* Si DB (back bonds: 2 Ge, 1 O) near the HfO₂/SiO₂/Si₀.₇₅Ge₀.₂₅(001) interface (Si₀.₇₅Ge₀.₂₅ pseudomorphic to Si), 0.4 Å into the Si0.75Ge0.25 from interface 4, the lower (001) face of Si0.75Ge0.25 against SiO2, total charge 0, reaction: Si-H + H′2 → Si-H′ + HH′: r²SCAN+rVV10 + transition-state theory with a kT/h prefactor (remark: one path at one site in one model; the same calculation in HSE06 missed its lab check) base-10 logarithm of the reverse rate constant (s⁻¹) including zero-point energy at 125 °C -16.3, base-10 logarithm of the reverse rate constant (s⁻¹) including zero-point energy at 400 °C -4.2
* a-InGaZnO₄ (cooling rate 270 K/ps), In atom (neighbours O at 2.02, 2.03, 2.04 and 2.06 Å; nearest metal In at 3.14 Å; 2.27 Å from the defect) at an O vacancy (charge +2; the missing O was bonded to 2 In, 1 Ga and 1 Zn; nearest metals In at 2.3 Å, Zn at 2.5 Å, In at 3.0 Å, Ga at 3.3 Å and Ga at 3.4 Å): HSE06 on r²SCAN geometries (remark: such values missed their lab check, which had only other elements; a learned potential made the glass; includes a lasting rearrangement of the glass; the sign means little, as η is near 1) ¹¹⁵In NMR quadrupolar coupling parameter C_Q 328 MHz, η (EFG) 0.92
* 3C-silicon carbide (space group F-43m, cubic), pair made of H in an interstitial position and a Si vacancy defect, 3C polytype, charge 0, spin 3/2, about C3v symmetry, nucleus: Si with 4 C at 1.85 to 1.89 Å, 1.85 Å from the atom with the most spin, mean of 6 alike: PBEsol on HSE06 geometries (remark: a state with opposed spins is lower; not HSE06's ground state) ∫(ρ↑ − ρ↓) dV over the atom's Voronoi cell 0.014 electrons
* SiOCH, modeled as methylated amorphous SiO₂ with 2.8 Si-CH₃ and 1.4 OH per nm², (1-ethyl-1,4-cyclohexadiene)(ethylbenzene)ruthenium adsorbed on a full inhibitor layer of acetic acid (bound by AcOH + OH* → C2H3O2* + H2O; 0.7 per nm²), 1.45 nm² cell: optB88-vdW//r²SCAN+rVV10 (remark: not checked against measurements; crowded by its periodic images; one patch of a glass that a learned potential made; the slab may have a lower form) ΔE_ads for the molecularly adsorbed state (negative = stable) -1.08 eV
* gas-phase dissociative electron attachment e⁻ + SiMe(OSiH3) → SiMe + SiH3O⁻: PBE0-D3(BJ)//ωB97X-D3(BJ) (remark: not checked against measurements) Eth (thermochemical, 0 K) 2.11 eV
* Ba₂Pd (space group Pnma, orthorhombic), r2SCAN structure, axes b < a < c: LAK average Fermi velocity 3.28 ×10⁵ m/s
* Ag_2 cluster on α-Al₂O₃(0001) hydroxylated with 15.3 bridging OH per nm², lowest heaped or upright form: r²SCAN+rVV10 closest Ag···Ag contact within the cluster 2.52 angstrom, shortest bond length to surface O 2.23 angstrom, cluster net charge from Bader analysis -0.06 e, net Hirshfeld spin moment of the cluster 0.0 μ_B, cluster/support interaction energy with the isolated cluster kept at its adsorbed geometry (positive for attraction) 1.09 eV
* adsorbed cyclo[C(CHCH₂)CHCHCHCH] on the Ni-terminated δ-Ni₂Si(100) surface (axes b < a < c): RPBE//rev-vdW-DF2 (remark: the same calculation in rev-vdW-DF2 missed its lab check) formation energy relative to CH₄(g) and H₂(g) 8.31 eV
* generalized stacking fault at half of the 1/6[11-2] displacement on (111) in a random fcc Au₀.₉₁₇Pt₀.₀₈₃ alloy, without segregation: r²SCAN (remark: rough) expansion perpendicular to the fault plane 0.10 angstrom
* reaction iPr-amd* → CH3CH(CH3)NC(CH3)NC(CH3)CH3* + H* on Al/Ni-terminated NiAl(110), iPr-amd: N,N'-diisopropylacetamidinate: r²SCAN+rVV10//rev-vdW-DF2 (remark: the same calculation in rev-vdW-DF2 missed its lab check) forward activation barrier from the adsorbed reactant 1.16 eV
* gaseous phenol, C atom (bonded to H and 2 C; the 2nd highest in binding energy of 3 such; one of 2 alike), isolated molecule: PBEsol ΔSCF on r²SCAN+rVV10 geometries C 1s ionization potential (IP, relative to vacuum, aligned to one experimental line) 290.21 eV, carbon 1s core-electron binding energy shift (ΔCEBE) from C bonded to 4 H in gaseous CH₄ -0.63 eV
* In₄AsP₃ (space group P-43m, cubic), substitutional F impurity at the P site, an ordered alloy: DD-RSH-CAM shortest F–In bond length, q = +2 2.18 angstrom, F displacement from the ideal lattice site, charge state +2 0.82 angstrom, shortest F–In bond length, q = 0 2.16 angstrom, F displacement from the ideal lattice site, charge state 0 1.20 angstrom